Calculated properties

BEEF-vdW predicts that Mg₃IrAu₂ (P4/mmm) has a ΔEf of -0.50 eV atom⁻¹.